Simulation summary

adsorbed Co(CO)3(NO) on Si-terminated CoSi2(111) carrying 5.4 pre-adsorbed Co per nm², 1.12 nm² cell; RPBE//rev-vdW-DF2 (remark: the same calculation in rev-vdW-DF2 missed its lab check on clean surfaces; an adsorbed state may be short-lived; it may split as it lands; it binds differently on the clean surface); change in adsorption energy from the clean surface (positive if weaker) -1.45 eV
the reaction CH3C(CH)OH* → CH3C(C)OH* + H* on Ir(100); RPBE//rev-vdW-DF2; activation barrier from the adsorbed reactant 0.64 eV